First-principles data

MnNi3C [#221] was studied in DFT (r2SCAN), where its density equals 7.55 g/cm³, its energy above competing phases equals 131 meV/atom, its cohesive energy equals 4.99 eV/atom and its states at Fermi level equals 1.04 per eV per atom.
CsCrF3 [#140] was studied in r2SCAN+rVV10, where its density equals 4.92 g/cm³, its energy above competing phases equals 56 meV/atom and its cohesive energy equals 4.36 eV/atom.
Within DFT (r2SCAN), PdSn2 [I4/mcm] is found to have a density of 9.04 g/cm³, an energy above competing phases of 71 meV/atom, a cohesive energy of 3.81 eV/atom and a states at Fermi level of 0.41 per eV per atom.
TlRu2O4(AsO4) [C2] was studied in DFT (r2SCAN), where its density equals 6.08 g/cm³, its energy above competing phases equals 78 meV/atom and its cohesive energy equals 4.44 eV/atom.